Simulation summary

Task: estimate the r2SCAN result for Ce5PuP6 (space group C2/m).
Answer: magnetization M 0.0 μ_B/atom

Task: estimate the HSE06 result for Y2NiGeO6 (space group P21/c).
Answer: theoretical E<sub>g</sub> 5.0 eV

Task: estimate the r2SCAN+rVV10 shifted to the HSE06 gap result for Nb<sub>2</sub>PS<sub>10</sub> (space group P2<sub>1</sub>2<sub>1</sub>2).
Answer: theoretical offset of the absorption onset above the band gap 0.37 eV, E<sub>onset</sub> (direct absorption, α = 10/μm) 3.34 eV, direct absorption coefficient at 589 nm 0.00 per μm and theoretical maximum power conversion efficiency of a 0.5 μm thick solar cell from direct absorption 7.9 %

Q: What does r2SCAN+rVV10 give for cesium lithium scandium antimonide (Cs<sub>2</sub>LiScSb<sub>2</sub>) (space group Ibam)?
A: The effective mass of holes in the a direction is 0.50 mₑ, the m*<sub>h</sub>,∥c is 0.68 mₑ and the hole effective mass along b is 22 mₑ.

Q: What does r2SCAN shifted to the HSE06 gap with spin–orbit coupling give for Fr3ICl2 (space group P-3m1)?
A: The n(0) is 1.67, the high-frequency relative permittivity is 2.80, the refractive index at a wavelength of 589 nm is 1.70, the double refraction at long wavelengths is 0.009, the birefringence Δn at 589 nm is 0.010 and the Abbe number is 33.

Task: estimate the r2SCAN+U result for lead vanadium oxide (PbV<sub>6</sub>O<sub>11</sub>) (space group C2/m).
Answer: plasma frequency ω<sub>p</sub> 0.35 eV, rms band velocity at the Fermi level 0.95 ×10⁵ m/s, ρ<sub>0λ</sub> product 412 ×10⁻¹⁶ Ω m², lowest free-carrier plasma energy 0.04 eV, ω<sub>p</sub>,max 0.58 eV and ρ<sub>0λ</sub> along the best axis 154 ×10⁻¹⁶ Ω m²

Task: estimate the r2SCAN+rVV10 result for In4Se3S2 (space group C2/m).
Answer: In 5s partial density of states at the Fermi level per eV per In atom 0.21, In 5p partial density of states at the Fermi level per eV per In atom 0.083, Se 4p partial density of states at the Fermi level per eV per Se atom 0.13 and S 3p partial density of states at the Fermi level per eV per S atom 0.14

Task: estimate the r2SCAN result for copper palladium platinum selenide (CuPdPtSe<sub>4</sub>) (space group Imma).
Answer: Fermi-level density of states 0.47 per eV per atom

Q: What does r2SCAN+rVV10 give for cesium lead yttrium iodide (CsPbYI<sub>6</sub>) (space group P312)?
A: The ab-plane hole mass is 3.5 mₑ and the m*<sub>h</sub>,∥c is 5.2 mₑ.

Task: estimate the r2SCAN+U shifted to the HSE06 gap result for Ni<sub>5</sub>FeO<sub>4</sub>(BO<sub>3</sub>)<sub>2</sub> (space group Pmc2<sub>1</sub>).
Answer: n(0) 2.42, high-frequency relative permittivity 5.84, refractive index at a wavelength of 589 nm 2.27, double refraction at long wavelengths 0.436, birefringence Δn at 589 nm 0.742 and E<sub>onset</sub> (direct absorption, α = 1/μm) 1.40 eV

Q: What does r2SCAN give for ErPtSi (space group Pnma)?
A: The silicon electric field gradient (V<sub>zz</sub>) is 2.52 ×10²¹ V/m² and the quadrupole asymmetry parameter for silicon is 0.14.

Q: What does r2SCAN+rVV10 give for C<sub>30</sub>H<sub>24</sub>Mo<sub>4</sub>N<sub>6</sub>Ni<sub>2</sub>O<sub>14</sub> (space group P-1)?
A: The average N Bader charge is -1.33 e, the average H Bader charge is 0.09 e, the average Ni Bader charge is 1.38 e, the average Mo Bader charge is 2.70 e, the average C Bader charge is 0.21 e and the average O Bader charge is -1.01 e.

Q: What does r2SCAN give for intermetallic MoPd<sub>5</sub> (space group Cmmm)?
A: The V/N is 15 Å3/atom.

Task: estimate the r2SCAN+rVV10 result for Y<sub>4</sub>Te<sub>3</sub>Se (space group Cmmm).
Answer: average Y Bader charge 1.63 e, average Te Bader charge -1.55 e and average Se Bader charge -1.86 e

Task: estimate the r2SCAN result for Ba2Mg12Pt7 (space group P-6).
Answer: theoretical E<sub>g</sub> 0.0 eV

Task: estimate the r2SCAN result for K<sub>3</sub>LiP<sub>2</sub>O<sub>7</sub> (space group C222<sub>1</sub>).
Answer: ΔE<sub>f</sub> -2.5 eV/atom